Zn4Se3S (No. 215) | DFT-r2SCAN | specific heat c at T = 300 K 0.355 J/g·K
Ga5Gd3O12 (No. 230) | DFT-r2SCAN | specific heat c at T = 300 K 0.385 J/g·K